First-principles data

We ran transition-state theory on rev-vdW-DF2//r²SCAN+rVV10 on the reaction O-H* + APTES → O-Si(OEt)2(C3H8N)* + EtOH (APTES = (3-aminopropyl)triethoxysilane) on OH-terminated amorphous SiO2 (4.1 OH nm⁻²) (1.45 nm² cell, gas at 10 Pa) (remark: this method missed its lab check on sticking probabilities; a lower path may exist; one patch of a glass that a learned potential made; the slab has a lower form; with estimated vibrations) and found that its log10(net TOF / s⁻¹) at 150 °C, without competing reactions is -0.8, its log10(net TOF / s⁻¹) at 250 °C, without competing reactions is -0.5, its log10(net TOF / s⁻¹) at 350 °C, without competing reactions is -1.2 and its log10(net TOF / s⁻¹) at 450 °C, without competing reactions is -1.6.
We ran transition-state theory on optB88-vdW//r²SCAN+rVV10 on the reaction Hf(OtBu)4 → C16H35HfO4* + H* (by C-H scission; Hf(OtBu)4 = tetrakis(tert-butoxo)hafnium) at a full inhibitor layer of butanal (bound by butanal → C4H7O* + ½ H2; 4.0 per nm²), less one molecule per cell, on bare W(110) (1.48 nm² cell, gas at 10 Pa) (remark: not checked against measurements; assumes that the H is carried off; with estimated vibrations) and found that its log10(net TOF / s⁻¹) at 150 °C, without competing reactions is -1.3, its log10(net TOF / s⁻¹) at 250 °C, without competing reactions is -2.4 and its log10(net TOF / s⁻¹) at 350 °C, without competing reactions is -3.2.
We ran transition-state theory on rev-vdW-DF2//r²SCAN+rVV10 on the reaction MoOF4 → MoOF3* + F* on pristine Ru(0001) (1.01 nm² cell, gas at 10 Pa) (remark: this method missed its lab check on sticking probabilities; a higher saddle may lie on the way; the adsorbed molecule has a nearly broken bond; the product can fall back, so it assumes a further step that takes 1 s) and found that its log10(net TOF / s⁻¹) at 150 °C, without competing reactions is 2.7, its log10(net TOF / s⁻¹) at 250 °C, without competing reactions is 2.3, its log10(net TOF / s⁻¹) at 350 °C, without competing reactions is 1.9 and its log10(net TOF / s⁻¹) at 450 °C, without competing reactions is 0.6.
We ran transition-state theory on rev-vdW-DF2//r²SCAN+rVV10 on the reaction O-H* + HfCp(NMe2)3 → O-Hf(C5H5)(NMe2)2* + HNMe2 (HfCp(NMe2)3 = (cyclopentadienyl)tris(dimethylamido)hafnium) at a full inhibitor layer of pivalic acid (bound by tBuCOOH + OH* → C5H9O2* + H2O; 3.3 per nm²), less one molecule per cell, on amorphous HfO2 with 6.7 OH per nm² (1.19 nm² cell, gas at 10 Pa) (remark: not checked against measurements; one patch of a glass that a learned potential made; with estimated vibrations) and found that its log10(net TOF / s⁻¹) at 150 °C, without competing reactions is -26.6, its log10(net TOF / s⁻¹) at 250 °C, without competing reactions is -22.9 and its log10(net TOF / s⁻¹) at 350 °C, without competing reactions is -20.4.